Calculated properties

We ran SG4 on Ti2RuRh (Fm-3m) and found that its average volume per atom is 14 Å3/atom.
When the Lu-Hf-Zr compound LuHfZr$_2$ (Cmmm, no. 65) is calculated with OFR2 (remark: doubtful: it includes the strain energy of another functional's geometry), the E$_{form}$ is 0.1 eV per atom.